t-Hf₀.₅Zr₀.₅O₂ (001) slab in vacuum (P42/nmc, 6 cation layers), indices in the a, b, c = 3.6, 3.6, 5.2 Å setting, Hf/Zr alternating plane by plane, after adsorption of 4 H₂O per side per 26 Å² cell | r²SCAN+rVV10 (remark: not checked against measurements; the film left that phase as it relaxed, and what it became depends on the search) | excess energy per surface area (mean of both faces, relative to the crystal and free H2O at 0 K) -1.245 J/m² | energy relative to the bulk monoclinic (P21/c) phase and free H2O at 0 K -237.4 meV per cation